With LC-ωPBE-D3(BJ)/SMD//B3LYP-D4, we obtain for H3PO4-assisted hydrolysis of the Si–O bond in the SiO2 cluster model Si(OSiH3)2Cl-OSiH3 in aqueous solution (3 additional explicit water molecules, 1 M etchant, associative mechanism) (remark: this method missed its lab check; a structure keeps a stray imaginary mode) a G(first intermediate, adduct) − G(separated reactants) at 25 °C of 42.1 kJ/mol.